First-principles data

formula  symmetry  case  method  remark  result
TmCoO3  #62  (201) face, treated as non-magnetic  r2SCAN+rVV10  may be polar  surface energy 2.3 J/m²
Zr6C2N  #136  -  r2SCAN meta-GGA  -  density 6.42 g/cm³; energy above competing phases 52 meV/atom; cohesive energy 6.94 eV/atom; states at Fermi level 0.65 per eV per atom
Ba5OS4  R-3m  -  a learned potential, harmonic, on a structure that the potential relaxed and DFT didn't  -  lowest optical phonon at Γ (negative if imaginary) by a learned potential 43 cm⁻¹; highest phonon at Γ without the LO shift by a learned potential 310 cm⁻¹; lowest phonon among the waves that double the cell (negative if imaginary) by a learned potential 24 cm⁻¹; most imaginary phonon (negative, or 0 if there is none) by a learned potential 0 cm⁻¹; top of the phonon spectrum by a learned potential 337 cm⁻¹; mean phonon frequency by a learned potential 140 cm⁻¹
RbLiCeO3  #63  -  r2SCAN meta-GGA  -  shear modulus 33 GPa; Young's modulus 83 GPa
ZrFe3Ge2  #194  -  r2SCAN meta-GGA  -  largest atomic moment 2.82 μB; magnetisation 0.00 T; size of the spin polarisation at Fermi level 0.00 %; lead of parallel spins over the best other order -51 meV per magnetic atom
RaBaDy4O8  #26  -  PBE0  -  density 8.59 g/cm³; energy above competing phases 6 meV/atom
In3GaP4  P-43m  -  r2SCAN meta-GGA  -  density 4.60 g/cm³; energy above competing phases 19 meV/atom; cohesive energy 3.35 eV/atom
SrPtZn  #62  (201) face  DFT-LDA  -  surface energy 1.0 J/m²